Calculated properties

According to DFT-r2SCAN, an In atom (bonded to 6 O; 3.07 Å from the defect) at interstitial H (charge +1; as a hydroxyl; nearest metals In at 2.6 Å, In at 2.6 Å, In at 3.0 Å, In at 3.1 Å and In at 3.2 Å) in a-InGaZnO (In:Ga:Zn = 10:1:1) (remark: not checked against measurements; a learned potential made the glass; includes a lasting rearrangement of the glass; without the cell's charged background, about 0.2 eV higher per unit of positive charge; with the core hole its sign may differ) has an initial-state In 1s core-level binding energy shift relative to the In average in the defect-free film of 0.05 eV and a defect-induced initial-state shift in the In 1s binding energy of the same atom of -0.23 eV.